α-cristobalite SiO2(101) with 4.9 single silanols per nm², reaction O-AlEt2* + O3 → O-AlEt(OOOEt)* (oxidant's insertion; following O-H* + AlEt3 → O-AlEt2* + C2H6; the grafted Al is bonded to one O and one OH of the surface), 1.63 nm² cell | HSE06-D3(BJ)//r2SCAN+rVV10 (remark: not checked against measurements) | reaction energy (from the separated reactants to the product): -3.85 eV | reaction energy (from the separated reactants to the product, at the best site found): -4.02 eV